Simulation summary

Formula, Space group, Method, Result
KSrGeCl5, C2/c, r2SCAN+rVV10, electron mass (at 15° from c) 1.1 m_e; electron mass (along b) 3.3 m_e; electron mass (at 15° from the normal to the bc plane) 3.5 m_e
ZrS2 (zirconium disulfide), I4/m, r2SCAN+rVV10, electron mass (in the ab plane) 5.7 m_e; electron mass (along c) 0.35 m_e
RbTlRuBr6, P312, r2SCAN+rVV10, electron mass (in the ab plane) 4.2 m_e; electron mass (along c) 1.6 m_e
SrHfTeO6, P-31c, r2SCAN, electron mass (in the ab plane) 0.52 m_e; electron mass (along c) 1.7 m_e
Mn2FeTaO6, R3, r2SCAN+U, electron mass (in the ab plane) 13 m_e
Na2AgU2Se6, C2/m, r2SCAN+rVV10, electron mass (along b) 1.4 m_e; electron mass (along a) 3.4 m_e
NaPb2ScCl8, P2/m, r2SCAN+rVV10, electron mass (at 5° from [101]) 0.80 m_e; electron mass (at 2° from [10−1]) 1.7 m_e; electron mass (along b) 5.9 m_e
C15H16N4O4, C222_1, r2SCAN+rVV10, electron mass (along c) 1.8 m_e; electron mass (along a) 6.2 m_e
Ca3Ta2O8, Cmce, r2SCAN, electron mass (along a) 0.50 m_e; electron mass (along b) 0.53 m_e; electron mass (along c) 0.61 m_e
KTlWS4, P2_1/m, r2SCAN+rVV10, electron mass (along b) 0.60 m_e; electron mass (at 17° from a) 1.3 m_e; electron mass (at 17° from the normal to the ab plane) 5.6 m_e
SrAc2H4S2, I4/mmm, r2SCAN, electron mass (in the ab plane) 0.69 m_e; electron mass (along c) 9.7 m_e
UBrCl2, Cmcm, r2SCAN+rVV10, electron mass (along b) 1.0 m_e; electron mass (along a) 1.1 m_e; electron mass (along c) 1.4 m_e
Ge3F8, P2_1/c, r2SCAN+rVV10, electron mass (at 28° from the normal to the ab plane) 0.60 m_e; electron mass (along b) 1.1 m_e; electron mass (at 28° from a) 2.3 m_e
ordered AlTeI0.5Br0.5, Cm, r2SCAN+rVV10, electron mass (along b) 0.15 m_e; electron mass (at 22° from c) 1.0 m_e; electron mass (at 2° from [101]) 6.7 m_e
Li2NiNpO6, P1, r2SCAN+U, electron mass (at 5° from c) 1.8 m_e; electron mass (at 4° from a) 7.6 m_e; electron mass (at 3° from the normal to the ac plane) 14 m_e
RbKPdCl4, Pmmm, r2SCAN+rVV10, electron mass (along b) 0.73 m_e; electron mass (along c) 0.91 m_e; electron mass (along a) 9.8 m_e
NaLiTcBr6, P-31c, r2SCAN+rVV10, electron mass (in the ab plane) 6.5 m_e; electron mass (along c) 12 m_e
NaPb2CrCl8, P2/m, r2SCAN+U+rVV10, electron mass (along c) 2.5 m_e; electron mass (along b) 9.5 m_e; electron mass (normal to the bc plane) 46 m_e
Li4Tb3BiS8, R-3m, r2SCAN, electron mass (in the ab plane) 0.55 m_e; electron mass (along c) 0.69 m_e
MnTi3O8, P6_3mc, r2SCAN+U, electron mass (in the ab plane) 7.2 m_e; electron mass (along c) 4.4 m_e
Tl3Er3PaS8, R-3m, r2SCAN+rVV10, electron mass (in the ab plane) 2.0 m_e; electron mass (along c) 1.8 m_e
AgMnPaS4, Imma, r2SCAN, electron mass (along a) 2.9 m_e; electron mass (along b) 3.2 m_e; electron mass (along c) 6.2 m_e
BaSe2, C2/m, r2SCAN+rVV10, electron mass (along c) 0.081 m_e; electron mass (normal to the bc plane) 1.7 m_e; electron mass (along b) 5.9 m_e
BaNb4O11, P6_322, r2SCAN, electron mass (in the ab plane) 6.2 m_e; electron mass (along c) 1.4 m_e
lacroixite (NaAl(PO4)F), -, r2SCAN, electron mass (along b) 0.48 m_e; electron mass (along c) 0.48 m_e; electron mass (normal to the bc plane) 0.51 m_e
Fr2LiRh3F12, R-3m, r2SCAN, electron mass (in the ab plane) 4.1 m_e
C22H30CdCl2N10O6S2, P-1, r2SCAN+rVV10, electron mass (at 5° from [101]) 3.1 m_e; electron mass (at 6° from [10−1]) 12 m_e; electron mass (normal to the ac plane) 46 m_e
KMoTeO6, P-31c, r2SCAN, electron mass (in the ab plane) 1.2 m_e
Ba2Ag5CmS6, C2/m, r2SCAN, electron mass (along b) 0.49 m_e; electron mass (at 16° from [10−1]) 0.59 m_e; electron mass (at 21° from the normal to the ab plane) 1.7 m_e
KBiBeF6, P21/m, r2SCAN, electron mass (along b) 0.91 m_e; electron mass (at 5° from a) 2.9 m_e; electron mass (at 5° from the normal to the ab plane) 9.2 m_e
SrAs4, P4_12_12, r2SCAN+rVV10, electron mass (in the ab plane) 0.88 m_e; electron mass (along c) 0.55 m_e
BaSr2MnCl8, P2/m, r2SCAN+U+rVV10, electron mass (along b) 0.49 m_e; electron mass (at 4° from a) 0.53 m_e; electron mass (at 4° from the normal to the ab plane) 0.65 m_e